Computed values

With r2SCAN on HSE06 geometries, we obtain for the V(Mg)–V(O) complex in MgO (magnesium oxide) (Fm-3m) (charge -1, spin 1/2, about C4v symmetry, nucleus: Mg with 5 O at 2.04 to 2.09 Å, with the most spin) a quadrupole coupling eQVzz/h of ²⁵Mg of 3.99 MHz and a net spin on the atom (in its Voronoi cell) of 0.175 electrons.
With HSE06 hybrid DFT, we obtain for a Mg(Si) center in β-Si3N4 (charge 0, spin 1, about Cs symmetry, nucleus: Mg with 4 N at 1.91 to 2.02 Å, part of the defect, 1.98 Å from the atom with the most spin) (remark: the sign means little, as η is near 1) a quadrupole coupling eQVzz/h of ²⁵Mg of -11.1 MHz and a field-gradient asymmetry η of 0.94.
With DD-PBE0 on HSE06 geometries, we obtain for Mg on Si's site next to a vacancy of C in 4H-SiC (P63mc) (4H polytype, charge -1, spin 1/2, on the hexagonal site of C and the quasi-cubic site of Si, about Cs symmetry, nucleus: Mg with 3 C at 2.09 to 2.12 Å, part of the defect, 3.0 Å from the atom with the most spin) a quadrupole coupling eQVzz/h of ²⁵Mg of 16.7 MHz and a net spin on the atom (in its Voronoi cell) of 0.033 electrons.